Calculated properties

[r2SCAN on HSE06 geometries] corundum (Al₂O₃), (Zr_Al–Ge_Al) defect complex, charge +1, spin 1/2, about C3 symmetry, nucleus: Al with 6 O at 1.82 to 2.03 Å, 3.76 Å from the atom with the most spin, mean of 3 alike (remark: this charge is never the stable one): aluminum-27 nuclear quadrupole coupling eQV_zz/h = 3.60 MHz, atomic spin population (Voronoi partitioning) = 0.003 electrons
[DFT-r2SCAN] extra Ti atom in organosilicate glass (SiCOH) with CH₂ as a quarter of its bridges, lowest-energy site per supercell, averaged over supercells (remark: not checked against measurements; the glass is a bond-switching model): ε(1+/2+) − Ev = 1.65 eV, ε(0/1+) − Ev = 3.30 eV
[transition-state theory with Eckart tunneling on ωB97M-V//ωB97X-D3(BJ)] gas-phase oxidative addition Ru(Me-amd)2(CO) + Si2H6 → Ru(Me-amd)2(SiH3)2(CO), Me-amd: N,N'-dimethylacetamidinate (remark: this method missed its lab check on rates; overstated, as the saddle lies below the reactants; may be far slower at low pressure): log10 of the high-pressure-limit rate constant (cm³ molecule⁻¹ s⁻¹) at 100 °C = -12.9, log10 of the high-pressure-limit rate constant (cm³ molecule⁻¹ s⁻¹) at 200 °C = -13.4, log10 of the high-pressure-limit rate constant (cm³ molecule⁻¹ s⁻¹) at 300 °C = -13.7, log10 of the high-pressure-limit rate constant (cm³ molecule⁻¹ s⁻¹) at 400 °C = -13.9
[r2SCAN-D4/SMD//B3LYP-D4 with no outer waters and a literature proton hydration energy] acid dissociation [Hf(C₄H₄O₆)(H₂O)₆]²⁺ ⇌ [Hf(C₄H₃O₆)(H₂O)₅]⁺ + H₂O + H⁺ in water, ligand, in any protonation state: L-tartrate (remark: the same calculation in ωB97M-V/SMD missed its lab check; the method's mean absolute error on like measurements is 4.0 log units): −log Ka at 25 °C = -3.9
[rev-vdW-DF2] β-Si3N4(0001) with 6.0 NH2 and 6.0 NH per nm², band of the antisymmetric Si-N stretch of NH bonded to two Si (2 modes per cell) at the reacting site after the step N-H* + HfI4 → N-HfI3* + HI, 1.5 nm² cell (remark: not checked against measurements; the product may have lower forms): IIR per cell (E ⊥ surface) = 18 km/mol
[r2SCAN+rVV10] clean GaAs(001)-c(4×4)β, strained by +3.0% in its plane, neutral Si atom on Ga's site, 1.35 nm² surface cell (remark: this method missed its lab check): segregation energy from the ninth to the third atomic layer (negative if favorable) = -0.71 eV, fifth-layer segregation energy relative to the ninth atomic layer (negative if favorable) = -0.20 eV, E_seg from atomic layer 9 to atomic layer 7 (negative if favourable) = -0.08 eV
[r2SCAN+rVV10] low-cristobalite SiO₂(101) (single-silanol coverage: 4.9 nm⁻²), band of the skeletal bend at CH bonded to two C and Hf (mixed with the skeletal bend at C bonded to three C and Hf; Hf-C stretch of C bonded to three C and Hf; the 3rd highest in wavenumber of 3 such; 2 modes per cell) at the reacting site after the step O-H* + Hf(MeCp)2Me(OMe) → O-Hf(MeCp)2Me* + MeOH, cell area 1.6 nm² (remark: such values missed their lab check in r2SCAN+rVV10; the product may have lower forms): harmonic vibrational frequency (intensity-weighted average) = 361 cm-1, ω_harm (D in place of H) = 332 cm-1
[rev-vdW-DF2] the reaction SiH(CH3)3* → Si(CH3)3* + H* on Mo(110) precovered with 4.5 N(CH3)2 per nm², 1.12 nm² cell (remark: this method missed its lab check on clean surfaces' barriers; the layer rearranges into a higher form than its reference, and a lower one may exist; the clean surface's value is doubtful): change in transition-state energy from the clean surface, with both energies relative to the gas = 1.21 eV
[RPBE] adsorbed magnesium cluster of 5 atoms on clean TiN(100), not reacted with the substrate (remark: the same calculation in r2SCAN+rVV10 missed its lab check; a larger cell may hold a lower, longer shape; the flat form may be barely stable, or a saddle): flat-lying to heaped or upright conversion energy = 0.08 eV
[LAK on r2SCAN geometries] a-Ga₂O₃, O atom (bonded to 4 Ga; 3.93 Å from the defect) at an O vacancy (charge +2; the missing O was bonded to 3 Ga; nearest metals Ga at 2.1 Å, Ga at 2.1 Å, Ga at 2.2 Å, Ga at 3.1 Å and Ga at 3.1 Å) (remark: such values missed their lab check; a learned potential made the glass): NQCC C_Q for ¹⁷O = 1.89 MHz
[binary-encounter-Bethe (BEB) theory on Hartree-Fock orbitals with an ωB97M-V threshold] gaseous AlCl2(OMe), name: dichloro(methoxo)aluminium (remark: not checked against measurements): total electron-impact ionization cross section Q_ion(12 eV) = 0.0737 Å², total electron-impact ionization cross section Q_ion(15 eV) = 1.12 Å²
[DFT-r2SCAN] amorphous In-Zn-O with In:Zn = 2:1, O atom (bonded to 3 In and 1 Zn at 1.97 to 2.23 Å), defect-free quenched configuration #3 (remark: such values missed their lab check; a learned potential made the glass; the sign means little, as η is near 1): NQCC C_Q for ¹⁷O = 2.22 MHz, quadrupole asymmetry parameter η = 0.90